Computed values

Cu3TeS3F (R3m) / HISS / theoretical largest gap near EF 2.188 eV / theoretical gap between the highest occupied and lowest unoccupied levels 2.188 eV
PbSe (P63/mmc), (10-10) surface, 10.9 Å film / PET-OMAD-S (machine-learned potential) / surface energy per unit area 0.35 J/m2
cesium graphite (P6/mmm) / DFT-PBEsol / formation energy per atom -0.09 eV per atom; vs observed: CsC8 (phase not stated): formation enthalpy = -84.5 kJ/mol (from graphite and excess metal)
H2InPO5 (P-1) / HISS / theoretical band gap Eg 6.68 eV
V3W (P4/mmm), neutral W vacancy, 32-atom cell / DFT-HSE06 / mean density of states in a window of roughly ±0.4 eV centred on EF 0.993 states/eV per atom
GaAlP2 (001) (P2_1/m), 12.9 Å slab / GAM / IP 5.01 eV
Li2AlBS4 (I-4), Be_{B} center, 1/8 substitution / SevenNet-l3i5 (machine-learned potential) / energy of substitution -0.96 eV
Ag3Cu (100) (P4/nmm), 7.1 Å slab / PET-OMAD-S (machine-learned potential) / surface energy per unit area 1.33 J/m2
breyite (calcium metasilicate) (P-1) / DD-PBE0 / theoretical largest gap near EF 8.405 eV / theoretical gap between the highest occupied and lowest unoccupied levels 8.405 eV
Mg5La2Y (C2/m), Hf_{Y} center, 1/4 substitution / DFT-r2SCAN / energy of substitution 1.20 eV
SnGe2C2Si7 (Cm) / PET-OMat-S (machine-learned potential) / polycrystalline P-wave velocity 6.604 km/s / polycrystalline shear wave velocity 3.799 km/s / θD from elastic constants 480.3 K
Co5Pt6Ni (Immm) / DFT-PBEsol / polycrystalline P-wave velocity 5.049 km/s / polycrystalline shear wave velocity 2.745 km/s / θD from elastic constants 388.4 K